crystal  case  method  remark  log10 of the rate constant of crossing the barrier in s⁻¹ (400 °C)  log10 of the rate constant of crossing the barrier in s⁻¹ (600 °C)  log10 of the rate constant of crossing the barrier in s⁻¹ (800 °C)  log10 of the rate constant of crossing the barrier in s⁻¹ (1000 °C)
otherwise H-terminated Si(001)-(2×1)  reaction Cl* + H* → HCl(g) (recombinative desorption; both atoms leave one Si atom) with both atoms from the first of two neighbouring top atoms that aren't dimerised (SiH-Cl and GeH-H), surface cell area 2.36 nm²  transition-state theory on RPBE//r2SCAN+rVV10  r2SCAN+rVV10 missed its lab check on barriers  -3.0  0.9  3.4  5.0